Calculated properties

We ran r2SCAN meta-GGA on MoCu₂Ag in No. 123 and found that its energy of formation is 0.21 eV per atom.